compound & case & theory & remark & result \\
\hline
pristine rhodium (111) substrate & surface Rh atom (bonded to 9 Rh, and to Ru of the adsorbate; level with the adsorbate-free surface's top heavy atom; one of 3 alike) beside intact adsorbed RuCp2, adsorbed at an areal density of 1.01/nm² & r²SCAN+rVV10 & partly dissociated, with a bond stretched by over 18%; at best metastable, as a reacted form is lower & minimum bond distance r_min(Rh–Rh) 2.60 Å; d_max(Rh–Rh) 2.86 Å; d(Rh–Ru_ads) 2.44 Å \\
conversion of adsorbed 1,3-cyclohexadiene into cyclo[CH2CHCHCHCHCH]* and H* on Ru(0001) precovered with 7.9 CO/nm² & 1.02 nm² cell, chd: 1,3-cyclohexadiene & harmonic transition-state theory on rev-vdW-DF2 & this method missed its lab check on clean surfaces' barriers; any barrier to entering the layer is left out; may be too fast, as any rise to the separated fragments isn't counted & log₁₀ of the reaction probability per gas-surface collision at 300 °C, without blocking by the layer 0.0 \\